{"formula": "β-Si3N4(0001) with 6.0 OH and 6.0 NH per nm², carrying the product of O-H* + Mo(C6H6)2 → O-Mo(C6H6)(C6H6·H)*", "case": "reaction Mo(C6H6)(C6H6·H)* + H2 → MoH(C6H6)(C6H6·H)* + H* (with that H on an atom that held the fragment), 1.50 nm² cell, gas at 10 Pa", "xc": "transition-state theory on r2SCAN+rVV10", "remark": "not checked against measurements; a by-product's leaving isn't counted; a higher saddle may lie on the way; a lower path may exist; a product has no bond to the surface, and might desorb; other bonds change too; the product can fall back, so it assumes a further step that takes 1 s; the slab has a lower form; with estimated vibrations", "lg(r_net / s⁻¹) per site, competing pathways excluded, T = 150 °C": -8.7, "lg(r_net / s⁻¹) per site, competing pathways excluded, T = 250 °C": -7.1, "lg(r_net / s⁻¹) per site, competing pathways excluded, T = 350 °C": -7.6, "lg(r_net / s⁻¹) per site, competing pathways excluded, T = 450 °C": -8.1}